First-principles data

[DFT-HSE06] EuOBr (europium(III) oxybromide) in P4/nmm: net spin moment = 2.0 μ_B/atom
[DFT-PBEsol] Fe2Ir3Zn in P4/mmm: net spin moment = 0.6 μ_B/atom
[DFT-HSE06] BaMnPF in P4/nmm: net spin moment = 1.2 μ_B/atom
[DFT-PBEsol] KMnF3 (potassium trifluoromanganate), (100) film, about 9 Å thick (remark: not the ground state): net spin moment = 1.0 μ_B/atom